When SiGeN2O (Cc) is calculated with PBE+D3(BJ) (remark: doubtful: it includes the strain energy of another functional's geometry), the energy of mixing from Ge2N2O and Si2N2O in the Cmc21 structure is 2.758 meV/atom.